Crystal & Space group & Theory & Result \\
\hline
Ti$_3$Ni$_8$In$_5$ & Pm-3m & r²SCAN & magnetization M 0.00 μ_B/atom \\
BeAlBO4 & I212121 & HSE06 & theoretical smallest direct band-gap energy E$_g$,dir 7.91 eV \\
TiNi$_8$Ga & P4/m & r2SCAN+rVV10 & crystal density 8.83 g/cm3; atomisation energy per atom 4.95 eV/atom; Fermi-level density of states 0.953 per eV per atom \\
Na2TlFe3O6 & P1 & a learned potential, which relaxed it where DFT didn't & volume after relaxation with a machine-learning potential only 15.88 Å³/atom; formation energy E$_f$ from a purely MLIP-based relaxation -1.582 eV/atom; energy above hull (E$_{hull}$) from relaxation with only a machine learning interatomic potential 83 meV/atom \\
Ba$_3$Lu$_2$O$_5$Cl$_2$ & I4/mmm & HSE06 & mean atomic volume 19.7 Å³/atom \\
ScFe$_4$Al$_8$ & I4/mmm & PBE & E$_f$ -0.42 eV/atom \\
Ca$_3$Fe$_2$O$_5$ & P1 & r2SCAN+U & mean atomic volume 12.3 Å³/atom \\
PdTl6Pb & I4/m & r²SCAN & E$_f$ -0.03 eV/atom \\
LiBaI3 & P21/m & r²SCAN & mean atomic volume 38.7 Å³/atom \\
Cs$_2$CuBeF$_6$ & P2$_1$/m & r²SCAN & crystal density 4.29 g/cm3; decomposition energy ΔE$_d$ (compound minus competing phases) 15 meV/atom; atomisation energy per atom 4.29 eV/atom \\
Ca2PN3 & Cmce & r2SCAN+rVV10 & mean atomic volume 12.4 Å³/atom \\
Tl$_2$CdF$_4$ & C2/m & HSE06 & theoretical E$_g$ 3.97 eV \\